## YAuOS [Cmme], -1% (001) biaxial strain
HSE06 hybrid DFT results
electron band mass: 1.11 m0

## CaMg5ZnCu [C2/c]
BEEF-vdW results
electronic density of states near the Fermi level (within about 0.4 eV): 0.464 states/eV per atom

## ZrTi2PdSi4 [Pm], +0.8% (010) biaxial strain
PET-OMAD-S (machine-learned potential) results
mean atomic volume: 15.4 Å³/atom

## Zn8Se3Te5 [P3m1]
DFT (PBEsol) results
mean atomic volume: 25.7 Å³/atom

## BaSn2O3 [C2/c], at 0.5 GPa
DFT (PBEsol) results
mean atomic volume: 20.0 Å³/atom

## Nb2Ni [Fmmm], ordered, space group Fmm2
r2SCAN meta-GGA results
mean atomic volume: 15.4 Å³/atom

## Ca2MnCl6 [R-3]
HSE06 hybrid DFT results
calculated energy gap: 5.43 eV

## NaAgZnSnS4 [I-4], +3% biaxial strain in the (100) plane, other dimensions held
HSE06 hybrid DFT results
calculated minimum direct energy gap: 1.941 eV
energy difference ΔE with respect to the unstrained lattice: 13.19 meV per atom
mean in-plane stress (negative in compression): 2.757 GPa

## Ca3CoNb2O9 [P-3m1]
PBEsol+DMFT results
largest long-lived d-shell local moment in the paramagnetic state: 2.794 Bohr magnetons
maximum equal-time d-shell moment: 2.842 Bohr magnetons

## K2CdH4 [I4/mmm]
DFT (PBEsol) results
electron band mass: 0.37 m0

## HfZrW2C4 [P2/m]
r2SCAN meta-GGA results
ΔE_f: -0.55 eV atom⁻¹

## CuSiP2 [I-42d]
HSE06 hybrid DFT results
ΔE_f: -0.10 eV atom⁻¹

## VTe3 [Cmcm]
r²SCAN+D3(BJ) results
calculated energy gap: 0.00 eV

## Ba2PtNiS6 [Fm-3m]
HSE06 hybrid DFT results
electronic density of states near the Fermi level (within about 0.2 eV): 0.665 states/eV per atom

## TaNi2Al5 [I4/mmm], 6 GPa
WC results
calculated energy gap: 0.00 eV

## VBiO3 [Pm-3m], same cell size and shape as AlBiO3
DFT (PBEsol) results
net magnetic moment μ: 0.02 μB per atom